DFT results

compound & space group & theory & HSE06 band gap [eV] \\
\hline
rhombohedral CsGeBr3 & R3m & HSE06 & 1.89 \\